Simulation summary

r2SCAN run on LaY3Ag4 in P4/mmm, tetragonal finished: Js = 0.006 T, electron spin polarisation at εF = 3 %
r2SCAN run on Ti5Mn4Ag in P4/mmm finished: Js = 0.17 T, electron spin polarisation at εF = -47 %
r2SCAN run on Lu6NpO12 in R-3, rhombohedral finished: Js = 0.046 T
r2SCAN+rVV10 run on Ba6Sb2PSe in P21/c, monoclinic finished: Js = 0.027 T, electron spin polarisation at εF = 95 %